r2SCAN+rVV10 predicts that Ga2SrTe4 (Cccm) has a mean Sr Bader volume of 21.2 Å^3, a mean Ga Bader volume of 16.7 Å^3 and a mean Te Bader volume of 43.0 Å^3.